Task: estimate the r²SCAN result for Gd2RhAl3 [P63/mmc].
Answer: shortest Rh–Al distance 2.67 Å and shortest Gd–Al distance 3.13 Å

Task: estimate the r²SCAN result for Sr2Rh5As4 [Fmmm].
Answer: optical absorption per unit volume of a small spherical particle in water between 400 and 700 nm 18 μm²/μm³ and optical absorption per unit volume of a small spherical particle in water between 700 and 1350 nm 7.2 μm²/μm³

Task: estimate the HSE result for CuFeAlSe4 [P4122].
Answer: calculated bandgap energy 0.0 eV

Q: What does r²SCAN+rVV10 give for KCeSiS4 [P21]?
A: The n(K 3p) per atom summed over filled states is 6.0, the normalized first moment of the occupied K 3p projected density of states about the VBM is -14.20 eV, the n(Ce 5d) per atom summed over filled states is 1.7, the n(Ce 4f) per atom summed over filled states is 1.2, the normalized first moment of the occupied Ce 4f projected density of states about the VBM is -0.30 eV and the n(Si 3p) per atom summed over filled states is 2.2.

Task: estimate the r²SCAN result for Hf2ZnIn [I4/mmm].
Answer: average Hf Bader charge 0.86 e, average Zn Bader charge -0.76 e and average In Bader charge -0.96 e

Task: estimate the r²SCAN result for Mg4Ga2Bi [I-4m2].
Answer: average Mg Bader charge 1.48 e, average Ga Bader charge -1.96 e and average Bi Bader charge -1.98 e

Task: estimate the HSE result for Rb2NaInSb2 [Ibam].
Answer: calculated direct gap E_g^dir 1.35 eV, bandgap calculated with spin–orbit coupling (SOC) 1.15 eV and calculated min. direct gap (incl. SOC) 1.18 eV

Task: estimate the r²SCAN result for ordered LaAuSn0.5Si0.5 [P3m1].
Answer: real part of the relative permittivity at 633 nm 1.5 and Im(ε) at 633 nm 16